{"formula": "Pb3 Se2 Te3 Zn2", "sg": "R3m, no. 160", "xc": "PET-OMat-S (machine-learned potential)", "remark": "without LO-TO splitting", "highest zone-center phonon [cm⁻¹]": 171}
{"formula": "Ba3Lu2O7", "sg": "I4/mmm", "case": "at 6 GPa", "xc": "r2SCAN", "change in volume [%]": -5.025}